V$_2$CoRu$_3$GeAs (Pmm2, No. 25) by DFT (PBEsol) → shear modulus of elasticity 77 GPa, Young's modulus of elasticity 208 GPa
CaSn$_3$ (Pm$\bar{3}$m, No. 221) by DFT (PBEsol) → shear modulus of elasticity 28 GPa, Young's modulus of elasticity 72 GPa
CoPdCu$_3$Zn$_3$ (R3m, No. 160) by DFT (r2SCAN) → shear modulus of elasticity 37 GPa, Young's modulus of elasticity 102 GPa
Ca$_2$Mg$_4$NiS$_7$ (R$\bar{3}$m, No. 166) by DFT (r2SCAN) → shear modulus of elasticity 51 GPa, Young's modulus of elasticity 125 GPa
Li$_2$Pd(OH)$_6$ (P$\bar{3}$, No. 147) by r2SCAN+rVV10 → shear modulus of elasticity 32 GPa, Young's modulus of elasticity 79 GPa
CdFe$_4$V$_2$O$_{12}$ (P1, No. 1) by r2SCAN+U → shear modulus of elasticity 47 GPa, Young's modulus of elasticity 122 GPa
Y$_2$Fe$_{14}$Co$_3$ (R$\bar{3}$m, No. 166) by DFT (r2SCAN) → shear modulus of elasticity 67 GPa, Young's modulus of elasticity 175 GPa
Li$_2$NiMn$_2$AlO$_8$ (C2/m, No. 12) by r2SCAN+U → shear modulus of elasticity 82 GPa, Young's modulus of elasticity 209 GPa
SrMn$_3$O$_4$ (P$\bar{4}$3m, No. 215) by r2SCAN+U → shear modulus of elasticity 18 GPa, Young's modulus of elasticity 52 GPa
Cd$_3$TeSe$_2$ (Fdd2, No. 43) by r2SCAN+rVV10 → shear modulus of elasticity 14 GPa, Young's modulus of elasticity 39 GPa
gamma′-Ni3Al (Pm-3m) by DFT (r2SCAN) → shear modulus of elasticity 102 GPa, Young's modulus of elasticity 261 GPa; vs experiment: shear modulus = 77.8 GPa (L1_2), Young's modulus = 203.1 GPa (L1_2)
Li$_3$Hf$_2$Cu$_3$ (P4/mmm, No. 123) by DFT (r2SCAN) → shear modulus of elasticity 21 GPa, Young's modulus of elasticity 53 GPa